First-principles data

compound  system  theory  remark  molecular adsorption energy (negative if bound) [eV]
amorphous SiO2 surface with an OH density of 4.1 nm⁻²  diethyl sulfide adsorbed, 1.45 nm² supercell  optB88-vdW//r2SCAN+rVV10  not checked against measurements; one patch of a glass that a learned potential made; the slab has a lower form  -1.18